First-principles data

At the PBEsol level, Sn2Si4GeC (Pm) shows an atomic volume of 20.7 Å^3/atom. At the r²SCAN level, Hf3PdCoAgAl3 (P-6) shows an atomic volume of 16.8 Å^3/atom.